First-principles data

With DFT (PBEsol), we obtain for HfSiC2 (P3m1) (+3% uniaxial strain along [1-100], other dimensions held) a mean NN distance of 1.959 Å, a shortest C–neighbor distance in the first coordination shell of 1.863 Å and a longest C bond length in the first coordination shell of 2.243 Å. Calculations on dolomite MgCaC<sub>2</sub>O<sub>6</sub> ((0001) biaxial strain, ε<sub>∥</sub> = -3%, ε<sub>⊥</sub> = 0) with DFT (PBEsol) yield a mean NN distance of 1.462 Å, a shortest Mg–neighbor distance in the first coordination shell of 2.027 Å and a longest Mg bond length in the first coordination shell of 2.027 Å. Calculations on ZrTiHf<sub>2</sub>N<sub>4</sub> (I-4m2) (in the unit cell of Hf<sub>2</sub>TiNbN<sub>4</sub>) with DFT (PBEsol) yield a mean NN distance of 2.187 Å and a ⟨d<sub>NN</sub>⟩ (Zr site, 6-fold coordination) of 2.212 Å. With DFT (PBEsol), we obtain for AlBPSb (P3m1) (in the unit cell of GaBPSb) a mean NN distance of 2.142 Å and a ⟨d<sub>NN</sub>⟩ (Al site, 3-fold coordination) of 2.325 Å.